Task: estimate the HSE06 result for In7ScO12 (C2/c, no. 15).
Answer: theoretical energy gap 2.97 eV

Q: What does r2SCAN give for rocksalt YS?
A: The mass density is 4.76 g/cm^3, the atomisation energy per atom is 5.80 eV/atom and the N(EF) is 0.448 per eV per atom.
In experiments on YS (Fm-3m), the density is 4.83 g/cm³.